Computed values

LaTiPO (space group P4/nmm) by DFT (r2SCAN) → computed band gap 0.0 eV
Ga2YBO6 (space group #15) by hybrid DFT (HSE06) → computed band gap 5.4 eV
RhCu2TeO6 (space group #2) by r2SCAN+U → computed band gap 0.4 eV
C5H7Cl3N2O (space group #14) by hybrid DFT (HSE06) → computed band gap 3.4 eV
Pt5Rh7 (space group #12) by DFT (r2SCAN) → computed band gap 0.0 eV
C16H16N4O6S2 (space group #2) by hybrid DFT (HSE06) → computed band gap 3.8 eV
FeAm4OS6 (space group P63mc) by DFT (r2SCAN) → computed band gap 0.0 eV
Te2SO7 (space group #31) by hybrid DFT (HSE06) → computed band gap 4.5 eV
CrInRb2I6 (space group #87) by r2SCAN+U+rVV10 → computed band gap 0.0 eV
Li2Co(CO3)2·4H2O (space group #15) by r2SCAN+U+rVV10 → computed band gap 3.9 eV
vacancy-ordered double perovskite SnCs2Br6 by r2SCAN+rVV10 → computed band gap 1.7 eV
BiEu3O7 (space group #2) by hybrid DFT (HSE06) → computed band gap 2.5 eV